Simulation summary

r2SCAN+rVV10 predicts that a gain peak (mostly the antisymmetric Si-O stretch of O bonded to two Si) in the infrared difference spectrum (after less before, reacting groups only, field normal to the surface, 20 cm-1 line width) of the step O-H* + SiMe3(NEt2) → O-SiMe2(NEt2)* + CH4 on a-SiO2 terminated by OH at an areal density of 4.1 nm⁻² (lateral cell size 1.5 nm²) (remark: not checked against measurements; one small patch, and a learned potential made the glass; the product may have lower forms) has an IR intensity gain per cell, expressed as a single line of equal peak height of 290 km/mol.

r2SCAN+rVV10 gives a gain peak (mostly the antisymmetric deformation of CH3 bonded to N; the 3rd highest in wavenumber of 3 such) in the infrared difference spectrum (after less before, reacting groups only, field normal to the surface, 20 cm-1 line width) of the step O-H* + Hf(NMe2)4 → O-Hf(NMe2)3* + HNMe2 on β-Si3N4(0001) (OH: 6.0 nm⁻², NH: 6.0 nm⁻²) (lateral cell size 1.5 nm²) (remark: not checked against measurements; the product may have lower forms) an IR intensity gain per cell, expressed as a single line of equal peak height of 8.7 km/mol.

r2SCAN+rVV10 predicts that a gain peak (mostly the C-O stretch of CO bonded to W; the lower in wavenumber of 2 such) in the infrared difference spectrum (after less before, reacting groups only, field normal to the surface, 20 cm-1 line width) of the step W(CO)6 → W(CO)5* + CO* on clean Ru(0001) (lateral cell size 1.0 nm²) (remark: not checked against measurements; the product may have lower forms) has an IR intensity gain per cell, expressed as a single line of equal peak height of 15 km/mol.

r2SCAN+rVV10 predicts that a gain peak (mostly the antisymmetric C-H stretch of CH3 bonded to Sn) in the infrared difference spectrum (after less before, reacting groups only, field normal to the surface, 20 cm-1 line width) of the step O-SnMe3* + H2O → O-SnMe2(OH)* + CH4 (earlier: SnMe4 binds at O-H and loses Me as CH4) on amorphous InGaZnO4 with 6.9 OH per nm² (1.2 nm² cell) (remark: not checked against measurements; one small patch, and a learned potential made the glass; the product may have lower forms) has an IR intensity gain per cell, expressed as a single line of equal peak height of 1.0 km/mol.

r2SCAN+rVV10 gives a gain peak (mostly the antisymmetric C-H stretch of CH3 bonded to N; the lower in wavenumber of 2 such) in the infrared difference spectrum (after less before, reacting groups only, field normal to the surface, 20 cm-1 line width) of the step Hf(NMe2)4 → Hf(NMe2)3* + NMe2* on bare Ge(100), with buckled dimers (p(2×2)) (1.3 nm² cell) (remark: not checked against measurements; the product may have lower forms) an IR intensity gain per cell, expressed as a single line of equal peak height of 13 km/mol.

r2SCAN+rVV10 predicts that a gain peak (mostly the umbrella of CH3 bonded to Ga) in the infrared difference spectrum (after less before, reacting groups only, field normal to the surface, 20 cm-1 line width) of the step Ga(CH3)3(g) → Ga(CH3)2* + CH3* (at two bonded surface atoms (bare Si and bare Si)) on otherwise H-covered Si(110) (1.3 nm² cell) (remark: not checked against measurements; the product may have lower forms) has an IR intensity gain per cell, expressed as a single line of equal peak height of 2.1 km/mol.